- YAG (YAG), Al-site Ta (TaAl), on the 16a site with 6 O neighbours at a mean 1.92 Å: DFT (r2SCAN) (remark: this charge state isn't settled) minimum Ta–O interatomic distance in charge state 0 2.04 Å, displacement of Ta from the lattice site in charge state 0 0.18 Å
- beta-gallium oxide (space group C2/m), Ta interstitial (Ta<sub>i</sub>): hybrid DFT (HSE06) (remark: this charge state isn't settled) minimum Ta–O interatomic distance in charge state +5 1.97 Å, minimum Ta–O interatomic distance in charge state +3 1.90 Å
- ferroelectric orthorhombic hafnium oxide, Hf-site Ta (TaHf): DD-RSH-CAM minimum Ta–O interatomic distance in charge state +1 1.91 Å, displacement of Ta from the lattice site in charge state +1 0.02 Å, minimum Ta–O interatomic distance in charge state 0 2.01 Å, displacement of Ta from the lattice site in charge state 0 0.03 Å, minimum Ta–O interatomic distance in charge state -1 2.12 Å, displacement of Ta from the lattice site in charge state -1 0.05 Å
- tetragonal zirconia, Ta interstitial (Ta<sub>i</sub>): DD-RSH-CAM (remark: this charge state isn't settled) minimum Ta–O interatomic distance in charge state +5 1.92 Å, minimum Ta–O interatomic distance in charge state +3 2.14 Å, minimum Ta–O interatomic distance in charge state +1 2.15 Å